Computed values

Ga3P2As (P3m1), applied [11-20]–[0001] shear of +3%
functional: DFT (PBEsol)
mean distance to the nearest neighbour: 2.365 Å
shortest distance from Ga to its first shell of neighbours: 2.352 Å
longest distance from Ga to its first shell of neighbours: 2.446 Å

cubic LaCrO3, in the LaVO3 lattice
functional: DFT (PBEsol)
mean distance to the nearest neighbour: 2.078 Å
mean distance from the Cr site to its 6 nearest neighbours: 1.919 Å

WS2, sheet
functional: DFT (PBEsol)
mean distance to the nearest neighbour: 2.401 Å
height between the outermost atoms: 3.137 Å
lattice constant a: 3.149 Å
mean distance from the S site to its 3 nearest neighbours: 2.401 Å

GaSbSTe2, sheet
functional: DFT (PBEsol)
mean distance to the nearest neighbour: 2.739 Å
height between the outermost atoms: 6.617 Å
lattice constant a: 4.008 Å
mean distance from the Ga site to its 6 nearest neighbours: 2.829 Å

AlBN2 (P3m1), +2.25% shear strain between [1-100] and [11-20]
functional: DFT (PBE)
mean distance to the nearest neighbour: 1.640 Å
shortest distance from B to its first shell of neighbours: 1.523 Å
longest distance from B to its first shell of neighbours: 1.523 Å

TiTe2, sheet
functional: DFT (PBEsol)
mean distance to the nearest neighbour: 2.765 Å
height between the outermost atoms: 3.581 Å
lattice constant a: 3.650 Å
mean distance from the Te site to its 3 nearest neighbours: 2.765 Å

LiFeNbO4 (Imma), under uniaxial strain of +2.4% in the [100] direction, other dimensions fixed
functional: DFT-LDA
mean distance to the nearest neighbour: 1.996 Å
shortest distance from Li to its first shell of neighbours: 2.004 Å
longest distance from Li to its first shell of neighbours: 2.006 Å

ZrTi2O6 (C2), +1.5% biaxial strain in (100), no Poisson relaxation
functional: DFT (PBEsol)
mean distance to the nearest neighbour: 1.830 Å
shortest distance from Zr to its first shell of neighbours: 1.959 Å
longest distance from Zr to its first shell of neighbours: 1.964 Å

Co2PdPtCu4 (P4mm), +1.5% biaxial strain in (001), no Poisson relaxation
functional: DFT (PBE)
mean distance to the nearest neighbour: 2.577 Å
shortest distance from Pt to its first shell of neighbours: 2.618 Å
longest distance from Pt to its first shell of neighbours: 2.723 Å

CuPt-ordered GaAlAs2 (R3m), under uniaxial strain of -4.5% in the [0001] direction, other dimensions fixed
functional: DFT (PBEsol)
mean distance to the nearest neighbour: 2.405 Å
shortest distance from Al to its first shell of neighbours: 2.399 Å
longest distance from Al to its first shell of neighbours: 2.429 Å

ZrSSe, sheet, in the PtSSe lattice
functional: DFT (PBEsol)
mean distance to the nearest neighbour: 2.576 Å
height between the outermost atoms: 3.094 Å
mean distance from the Zr site to its 6 nearest neighbours: 2.599 Å

SrMgS2 (R-3m), +2% uniaxial strain along [11-20], other dimensions held
functional: DFT (PBE)
mean distance to the nearest neighbour: 2.760 Å
shortest distance from Mg to its first shell of neighbours: 2.691 Å
longest distance from Mg to its first shell of neighbours: 2.740 Å

SnGe3Se3Te (Pm), +3.6% shear strain between [100] and [010]
functional: rev-vdW-DF2
mean distance to the nearest neighbour: 2.631 Å
shortest distance from Te to its first shell of neighbours: 2.787 Å
longest distance from Te to its first shell of neighbours: 3.374 Å

Bi3Sb3Se2STe6, sheet, +4.5% in-plane uniaxial strain perpendicular to the shortest lattice vector
functional: DFT (PBE)
mean distance to the nearest neighbour: 2.936 Å
height between the outermost atoms: 7.290 Å
shortest distance from S to its first shell of neighbours: 2.534 Å
longest distance from S to its first shell of neighbours: 2.868 Å
transverse strain in the plane: -1.214 %

Ni3CoAl6 (P3m1), in the Ru3CoAl6 lattice
functional: DFT (PBEsol)
mean distance to the nearest neighbour: 2.475 Å
mean distance from the Ni site to its 11 nearest neighbours: 2.607 Å

FeNiB2 (Pmn2_1), +2% biaxial strain in (001), no Poisson relaxation
functional: DFT (PBEsol)
mean distance to the nearest neighbour: 1.974 Å
shortest distance from Ni to its first shell of neighbours: 2.114 Å
longest distance from Ni to its first shell of neighbours: 2.221 Å

PbWS2Se2 (P2/m), under uniaxial strain of +1.6% in the [001] direction, other dimensions fixed
functional: rev-vdW-DF2
mean distance to the nearest neighbour: 2.533 Å
shortest distance from W to its first shell of neighbours: 2.423 Å
longest distance from W to its first shell of neighbours: 2.517 Å

sidorenkite (Na3MnCPO7), under uniaxial strain of +1.6% in the [010] direction, other dimensions fixed
functional: DFT (PBEsol)
mean distance to the nearest neighbour: 1.699 Å
shortest distance from Mn to its first shell of neighbours: 2.069 Å
longest distance from Mn to its first shell of neighbours: 2.352 Å

TiTa (Cmmm), +3% biaxial strain in the (001) plane, other dimensions held
functional: DFT (PBEsol)
mean distance to the nearest neighbour: 2.835 Å
shortest distance from Ti to its first shell of neighbours: 2.835 Å
longest distance from Ti to its first shell of neighbours: 2.891 Å

GaSb3As4 (R3m), in the GaIn3As4 lattice
functional: DFT (PBE)
mean distance to the nearest neighbour: 2.744 Å
mean distance from the Sb site to its 4 nearest neighbours: 2.800 Å

HfTaSSe3, sheet, -0.8% in-plane biaxial strain
functional: DFT (PBEsol)
mean distance to the nearest neighbour: 2.530 Å
height between the outermost atoms: 3.287 Å
shortest distance from S to its first shell of neighbours: 2.455 Å
longest distance from S to its first shell of neighbours: 2.501 Å

Hg3SSeTe (Imm2), on the lattice of Cd3SSeTe
functional: DFT (PBE)
mean distance to the nearest neighbour: 2.676 Å
mean distance from the Hg site to its 4 nearest neighbours: 2.712 Å

BiCuSO (P4/nmm), in the BiCuSeO lattice
functional: DFT-LDA
mean distance to the nearest neighbour: 2.356 Å
mean distance from the S site to its 4 nearest neighbours: 2.391 Å

Pb2TiSnO6 (Pmm2), +2.4% biaxial strain in (001), no Poisson relaxation
functional: DFT (PBEsol)
mean distance to the nearest neighbour: 2.062 Å
shortest distance from O to its first shell of neighbours: 1.752 Å
longest distance from O to its first shell of neighbours: 2.134 Å